DFT results

| Crystal | Space group | Case | Method | Remark | Result |
|---|---|---|---|---|---|
| Au1 Cu1 Ni2 Te8 | No. 12 | - | r2SCAN+rVV10 | - | volume 24.0 Å³ per atom |
| ordered Sc0.75Al0.25N | No. 10 | +0.75% isotropic strain within the (100) plane | GGA-PBEsol | - | energy relative to the unstrained cell 1.616 meV/atom; mean in-plane stress, positive in tension 3.456 GPa |
| Hf1 In2 Mg1 N4 | No. 10 | - | GGA-PBEsol | - | onset of strong absorption (10 per μm) 2.724 eV; reflectance at 589 nm 29.44 %; extinction coefficient at 589 nm 0.051; refractive index at 193 nm 2.353 |
| Ag2 Ba1 P2 | No. 139 | - | GGA-PBEsol | - | volume 20.3 Å³ per atom |
| Hf4 Sn5 Zn2 | No. 10 | - | SevenNet-l3i5 (machine-learned potential) | - | lowest optical phonon at the zone centre (negative if imaginary) 24.07 cm⁻¹ |
| Ni1 V5 | No. 194 | shear strain of +3.6% between the [1-100] and [0001] directions | r²SCAN | - | mean distance to the nearest neighbour 2.474 Å; shortest distance from V to its first shell of neighbours 2.319 Å; longest distance from V to its first shell of neighbours 3.101 Å |
| Br6 Cs1 Ga1 | No. 1 | - | WC | doubtful | hole mass (harmonic mean over directions) 1.983 m_e |
| Cu1 Pd5 | No. 65 | -0.75% isotropic strain within the (001) plane | PET-OMAD-S (machine-learned potential) | - | volume 14.0 Å³ per atom |
| ZnSiSbP | I212121 | - | MACE-MPA-0 (machine-learned potential) | - | lowest optical phonon at the zone centre (negative if imaginary) 68.16 cm⁻¹ |
| C2 Pd1 U2 | No. 139 | - | MACE-MPA-0 (machine-learned potential) | - | bulk modulus 154 GPa |
| C3H6N2S | P21/c | at 1 GPa | r2SCAN+D3(BJ) | doubtful: the cells may differ in a second way, such as a distortion that only some of them made, so their differences needn't come from the stated change; without LO-TO splitting | highest zone-center phonon frequency 3540 cm⁻¹ |
| Pd2 Sc7 Te2 | No. 44 | - | optPBE-vdW | - | density of states within about 0.4 eV of the Fermi level 1.005 states/eV per atom |
| Ru6CoNi3 | P4mm | -1.2% biaxial strain in the (001) plane | SOGGA | doubtful | largest spin moment on one atom 0.755 μB |
| CrVO4-type indium orthovanadate | - | +3% (001) biaxial strain, out-of-plane dimension fixed | HSE06 | - | computed smallest direct gap 4.682 eV; hole mass (harmonic mean over directions) 2.017 m_e; energy relative to the unstrained cell 17.70 meV/atom; mean in-plane stress, positive in tension 6.642 GPa |
| ZnN6 | C2 | +2.4% biaxial strain in the (010) plane, other dimensions held | HSE06 | - | computed smallest direct gap 5.219 eV; hole mass (harmonic mean over directions) 2.120 m_e; energy relative to the unstrained cell 0.940 meV/atom; mean in-plane stress, positive in tension 0.787 GPa |
| Br1 Mg1 Sb1 Te2 | No. 12 | - | GGA-PBEsol | - | static dielectric constant 25.8 |